Computed values

When the band of the bend of CH bonded to two C and Hf (mixed with the bend of OH bonded to Si; skeletal bend at CH bonded to two C and Hf; the 5th highest in wavenumber of 5 such; 9 modes per cell) at the reacting site after the step O-Hf(C5H5)2Cl* + H2O → O-Hf(C5H5)2(OH)* + HCl (earlier: HfCp2Cl2 binds at O-H and loses Cl as HCl) on α-cristobalite SiO₂(101) surface with 4.9 single silanol groups per nm² (cell area 1.6 nm²) is calculated with r2SCAN+rVV10 (remark: not checked against measurements; the product may have lower forms), the out-of-plane IR intensity per cell is 77 km/mol.